ZnInGaO4 in R3m, Zr on Zn's site, ordered model, charge +2, no free-carrier scattering, 1e20 defects/cm³, 300 K, relaxation-time approximation by PBEsol (partly with r2SCAN force constants) + T-matrix and Boltzmann transport (remark: the same calculation in r2SCAN missed its lab check on dopants that give free carriers; the defect's scattering is probably a little low; the real, disordered material conducts heat much less well) => phonon mean-free-path threshold below which 50% of heat conduction occurs 200 nm